Calculated properties

Within optB88-vdW//rev-vdW-DF2, MoCl4 adsorbed on Si-terminated hexagonal MoSi2(10-11) (remark: the same calculation in rev-vdW-DF2 missed its lab check on binding energies; the surface itself rearranges; some starts fell apart, so it may be short-lived) is found to have a harmonic free energy of adsorption at 10 Pa (200 °C) of -0.99 eV, a harmonic free energy of adsorption at 10 Pa (300 °C) of -0.71 eV and a harmonic free energy of adsorption at 10 Pa (400 °C) of -0.42 eV.
Within optB88-vdW//rev-vdW-DF2, CH2ICHO_ads on ruthenium (0001) (remark: the same calculation in rev-vdW-DF2 missed its lab check on binding energies; some starts fell apart, so it may be short-lived) is found to have a harmonic free energy of adsorption at 10 Pa (200 °C) of -0.64 eV, a harmonic free energy of adsorption at 10 Pa (300 °C) of -0.35 eV and a harmonic free energy of adsorption at 10 Pa (400 °C) of -0.07 eV.
Within optB88-vdW//rev-vdW-DF2, C2H2_ads on molybdenum (110) (remark: the same calculation in rev-vdW-DF2 missed its lab check on binding energies) is found to have a harmonic free energy of adsorption at 10 Pa (200 °C) of -2.73 eV, a harmonic free energy of adsorption at 10 Pa (300 °C) of -2.47 eV and a harmonic free energy of adsorption at 10 Pa (400 °C) of -2.21 eV.
BH2F_ads on rhodium (211) was studied in RPBE//rev-vdW-DF2 (remark: the same calculation in rev-vdW-DF2 missed its lab check on binding energies; some starts fell apart, so it may be short-lived), where its harmonic free energy of adsorption at 10 Pa (200 °C) equals -0.44 eV, its harmonic free energy of adsorption at 10 Pa (300 °C) equals -0.19 eV and its harmonic free energy of adsorption at 10 Pa (400 °C) equals 0.04 eV.
Within optB88-vdW//rev-vdW-DF2, SiCl2* on TiSi2(131) (C54 phase, Si/Ti termination, cell with a < b < c) (remark: the same calculation in rev-vdW-DF2 missed its lab check on binding energies; some starts fell apart, so it may be short-lived) is found to have a harmonic free energy of adsorption at 10 Pa (200 °C) of -2.00 eV, a harmonic free energy of adsorption at 10 Pa (300 °C) of -1.74 eV and a harmonic free energy of adsorption at 10 Pa (400 °C) of -1.48 eV.
Within rev-vdW-DF2, MoOBr/β-Mo2N(001) (mixed Mo/N termination) (remark: this method missed its lab check on binding energies) is found to have a harmonic free energy of adsorption at 10 Pa (200 °C) of -4.49 eV, a harmonic free energy of adsorption at 10 Pa (300 °C) of -4.19 eV and a harmonic free energy of adsorption at 10 Pa (400 °C) of -3.89 eV.
H2O adsorbed on Ni/Si-terminated NiSi(111) was studied in optB88-vdW//rev-vdW-DF2 (remark: the same calculation in rev-vdW-DF2 missed its lab check on binding energies), where its harmonic free energy of adsorption at 10 Pa (200 °C) equals 0.56 eV, its harmonic free energy of adsorption at 10 Pa (300 °C) equals 0.78 eV and its harmonic free energy of adsorption at 10 Pa (400 °C) equals 0.99 eV.
Within optB88-vdW//rev-vdW-DF2, Si2Cl6* on Co/Si-terminated CoSi(100) (remark: the same calculation in rev-vdW-DF2 missed its lab check on binding energies; some starts fell apart, so it may be short-lived) is found to have a harmonic free energy of adsorption at 10 Pa (200 °C) of -0.39 eV, a harmonic free energy of adsorption at 10 Pa (300 °C) of -0.11 eV and a harmonic free energy of adsorption at 10 Pa (400 °C) of 0.16 eV.
SiF2 on Ni-terminated δ-Ni2Si(100), axes b < a < c was studied in r2SCAN+rVV10//rev-vdW-DF2 (remark: the same calculation in rev-vdW-DF2 missed its lab check on binding energies), where its harmonic free energy of adsorption at 10 Pa (200 °C) equals -1.46 eV, its harmonic free energy of adsorption at 10 Pa (300 °C) equals -1.21 eV and its harmonic free energy of adsorption at 10 Pa (400 °C) equals -0.96 eV.
CH3N(CH3)CH2C(CH3)O adsorbed on Ni(111) was studied in optB88-vdW//rev-vdW-DF2 (remark: the same calculation in rev-vdW-DF2 missed its lab check on binding energies), where its harmonic free energy of adsorption at 10 Pa (200 °C) equals -0.10 eV, its harmonic free energy of adsorption at 10 Pa (300 °C) equals 0.23 eV and its harmonic free energy of adsorption at 10 Pa (400 °C) equals 0.55 eV.
Within optB88-vdW//rev-vdW-DF2, SiH3F on Si-terminated CoSi2(111) (remark: the same calculation in rev-vdW-DF2 missed its lab check on binding energies) is found to have a harmonic free energy of adsorption at 10 Pa (200 °C) of 0.74 eV, a harmonic free energy of adsorption at 10 Pa (300 °C) of 0.95 eV and a harmonic free energy of adsorption at 10 Pa (400 °C) of 1.15 eV.
AlCp adsorbed on Al/Ni-terminated NiAl(110) was studied in RPBE//rev-vdW-DF2 (remark: the same calculation in rev-vdW-DF2 missed its lab check on binding energies), where its harmonic free energy of adsorption at 10 Pa (200 °C) equals -0.47 eV, its harmonic free energy of adsorption at 10 Pa (300 °C) equals -0.23 eV and its harmonic free energy of adsorption at 10 Pa (400 °C) equals 0.01 eV.
AlH3(N(CH3)3) on Al3Ti(110) terminated by aluminum was studied in rev-vdW-DF2 (remark: this method missed its lab check on binding energies), where its harmonic free energy of adsorption at 10 Pa (200 °C) equals -0.11 eV, its harmonic free energy of adsorption at 10 Pa (300 °C) equals 0.16 eV and its harmonic free energy of adsorption at 10 Pa (400 °C) equals 0.44 eV.
Within r2SCAN+rVV10//rev-vdW-DF2, the cyclo-CH2CH2CH2CHCH adsorption structure on CoAl(110) with Al/Co surface termination (remark: the same calculation in rev-vdW-DF2 missed its lab check on binding energies; the slab's lower magnetic state isn't used) is found to have a harmonic free energy of adsorption at 10 Pa (200 °C) of -0.32 eV, a harmonic free energy of adsorption at 10 Pa (300 °C) of -0.04 eV and a harmonic free energy of adsorption at 10 Pa (400 °C) of 0.23 eV.
SiCl4_ads on copper (111) was studied in r2SCAN+rVV10//rev-vdW-DF2 (remark: the same calculation in rev-vdW-DF2 missed its lab check on binding energies), where its harmonic free energy of adsorption at 10 Pa (200 °C) equals 0.65 eV, its harmonic free energy of adsorption at 10 Pa (300 °C) equals 0.88 eV and its harmonic free energy of adsorption at 10 Pa (400 °C) equals 1.11 eV.
Within RPBE//rev-vdW-DF2, MoOBr on Si-terminated Mo3Si(110) (remark: the same calculation in rev-vdW-DF2 missed its lab check on binding energies) is found to have a harmonic free energy of adsorption at 10 Pa (200 °C) of -2.50 eV, a harmonic free energy of adsorption at 10 Pa (300 °C) of -2.20 eV and a harmonic free energy of adsorption at 10 Pa (400 °C) of -1.91 eV.